DFT results

Formula	Space group	Theory	Calculated density [g cm⁻³]	Nearest-neighbor distance averaged over all atoms [Å]	Lattice constant a [Å]	Unit-cell parameter b [Å]	Lattice constant c [Å]	Average Pd-site bond length (2 nearest neighbors) [Å]
La2PdSi	Amm2	r²SCAN	6.505	2.924	4.376	4.258	11.30	2.703